We ran r²SCAN on Sr<sub>3</sub>Pt<sub>2</sub>Si<sub>4</sub> (#12) and found that its volume-normalised absorption cross-section of a small spherical particle in water over 400–700 nm is 19 μm²/μm³ and its volume-normalised absorption cross-section of a small spherical particle in water over 700–1350 nm is 6.2 μm²/μm³. We ran r²SCAN on SrNiAl<sub>4</sub> (#51) and found that its Ni–Al nearest-neighbor distance is 2.29 Å and its Sr–Ni nearest-neighbor distance is 3.17 Å.